First-principles data

Task: estimate the DFT-r2SCAN result for BaPbAl4O8 (Imm2).
Answer: Al–O nearest-neighbor distance 1.75 angstrom, Pb–O nearest-neighbor distance 2.52 angstrom and Ba–O nearest-neighbor distance 2.81 angstrom

Q: What does DFT-r2SCAN give for V₄Ru₅Si (P4/mmm)?
A: The Ru–Si nearest-neighbor distance is 2.53 angstrom and the V–Ru nearest-neighbor distance is 2.57 angstrom.

Q: What does DFT-r2SCAN give for Li₂Pd₃Al (P3̄m1)?
A: The plasma frequency is 5.39 eV, the rms Fermi velocity ⟨v_F²⟩^(1/2) is 9.52 ×10⁵ m/s, the ρ_0 × λ is 17.1 ×10⁻¹⁶ Ω m², the smallest intraband plasma frequency is 4.95 eV, the maximum Drude plasma frequency is 5.60 eV and the ρλ along the most favorable axis is 16.2 ×10⁻¹⁶ Ω m².

Q: What does DFT-r2SCAN give for YbIrGe (Pnma)?
A: The plasma frequency is 1.76 eV, the rms Fermi velocity ⟨v_F²⟩^(1/2) is 1.05 ×10⁵ m/s, the ρ_0 × λ is 23.5 ×10⁻¹⁶ Ω m², the smallest intraband plasma frequency is 1.30 eV, the maximum Drude plasma frequency is 2.38 eV and the ρλ along the most favorable axis is 13.7 ×10⁻¹⁶ Ω m².

Task: estimate the r2SCAN+rVV10 result for RbCdSb (P6₃/mmc).
Answer: average Bader charge of Rb 0.75 e, average Bader charge of Cd 0.16 e and average Bader charge of Sb -0.92 e

Q: What does r2SCAN+rVV10 shifted to the HSE06 gap give for Ba₃AgNbS₆ (R3̄c)?
A: The calculated offset of the absorption onset above the band gap is 0.17 eV, the direct absorption edge (α = 10 μm⁻¹) is 1.75 eV, the α_dir(589 nm) is 22 per μm and the photovoltaic efficiency limit of a 0.5 μm film from direct optical transitions is 26.9 %.

Q: What does DFT-r2SCAN give for ErPd₂Ge (Pnma)?
A: The CIELAB lightness L* is 78, the CIE a* is -1, the b* is 5 and the chroma (C*_ab) is 5.

Task: estimate the DFT-r2SCAN result for Ca₃LaPd₈ (R3m).
Answer: atomic volume 19 Å3/atom

Task: estimate the DFT-r2SCAN result for K₂Al₂O(PO₄)₂ (P1̄).
Answer: valence-band separation E_v1 − E_v2 0.11 eV

Task: estimate the DFT-r2SCAN result for Sn3SbAs4 (Cmmm).
Answer: unscreened intraband plasma energy 7.87 eV, lowest volume plasmon energy E_p 16.30 eV, quasi-static Q_LSPR (−ε_1/ε_2) at 633 nm 0.80, solar-weighted absorptance of an optically thick sample 21 %, luminous transmittance of a 10 nm thick film 9 % and width of the hyperbolic frequency range 0.00 eV

Task: estimate the r2SCAN + SOC result for Zr6NiZn5 (Immm).
Answer: orbital contribution to the Ni magnetic moment with spins oriented along the c axis 0.061 μB and Ni orbital magnetic moment (spin quantization axis along b) 0.061 μB

Q: What does r2SCAN+rVV10 give for FrYCuS₃ (Cmcm)?
A: The EFG V_zz (Fr) is 18.8 ×10²¹ V/m², the asymmetry parameter of the electric field gradient at Fr is 0.23, the EFG V_zz (Y) is 3.53 ×10²¹ V/m², the asymmetry parameter of the electric field gradient at Y is 0.23, the EFG V_zz (Cu) is -6.30 ×10²¹ V/m² and the asymmetry parameter of the electric field gradient at Cu is 0.03.

Task: estimate the DFT-r2SCAN result for CaAlGe₂ (P3̄m1).
Answer: aluminum 3p occupation number per atom 1.9, barycentre of the filled part of the Al 3p band referenced to the Fermi energy -5.09 eV, germanium 4s occupation number per atom 1.4, barycentre of the filled part of the Ge 4s band referenced to the Fermi energy -9.09 eV, germanium 4p occupation number per atom 3.3 and barycentre of the filled part of the Ge 4p band referenced to the Fermi energy -3.27 eV

Task: estimate the DFT-r2SCAN result for MoZnSn₄ (I4/mcm).
Answer: bulk modulus B 83 GPa

Task: estimate the r2SCAN+U result for Fe₂V₂O₇ (C2/m).
Answer: average Bader charge of Fe 1.57 e, average Bader charge of V 2.32 e and average Bader charge of O -1.11 e

Q: What does DFT-r2SCAN give for ZrVPt6 (P4/mmm)?
A: The imaginary part of the interband dielectric function at 3 eV is 28 and the imaginary part of the interband dielectric function at 5 eV is 8.9.

Q: What does DFT-r2SCAN give for CaYIrAg (P4mm)?
A: The Ca 3d contribution to N(E_F) in states per eV per Ca atom is 0.35, the Y 4d contribution to N(E_F) in states per eV per Y atom is 0.57, the Ir 5d contribution to N(E_F) in states per eV per Ir atom is 0.44 and the Ag 4d contribution to N(E_F) in states per eV per Ag atom is 0.032.

Task: estimate the DFT-r2SCAN result for Ti3TaNi2 (P4/mmm).
Answer: EFG V_zz (Ta) 1.67 ×10²¹ V/m², asymmetry parameter of the electric field gradient at Ta 0.00, magnitude of e²qQ/h at the Ta site 128 MHz, highest pure quadrupole resonance frequency of tantalum 27.4 MHz, EFG V_zz (Ni) -1.61 ×10²¹ V/m² and asymmetry parameter of the electric field gradient at Ni 0.00

Q: What does DFT-HSE06 give for Gd6H2C3O (C2/m)?
A: The calculated band gap is 0.0 eV.

Task: estimate the r2SCAN+rVV10 result for K₂PdVS₄ (Fddd).
Answer: average Bader charge of K 0.84 e, average Bader charge of Pd 0.13 e, average Bader charge of V 1.53 e and average Bader charge of S -0.83 e

Task: estimate the DFT-r2SCAN result for Ti₃V₃Ir₂ (Pmm2).
Answer: elastic constant C11 390 GPa, elastic constant C12 133 GPa, elastic constant C13 150 GPa, elastic constant C22 349 GPa, elastic constant C23 124 GPa and elastic constant C33 324 GPa

Q: What does DFT-r2SCAN give for TiCu₂Au (F4̄3m)?
A: The atomic volume is 14 Å3/atom.

Q: What does DFT-r2SCAN give for Ba₂CuZn₇ (P4̄m2)?
A: The magnitude of e²qQ/h at the Cu site is 19.5 MHz and the highest pure quadrupole resonance frequency of copper is 9.76 MHz.

Task: estimate the GW (G₀W₀@r2SCAN) result for TaMoO₅ (C2/c).
Answer: calculated min. direct gap 1.18 eV, bandgap calculated with spin–orbit coupling (SOC) 1.11 eV, VBM splitting between the two spin channels 1.61 eV, magnitude of the conduction-band-edge exchange splitting 0.32 eV, QP weight at the VBM 0.73 and Z factor at the conduction band edge 0.75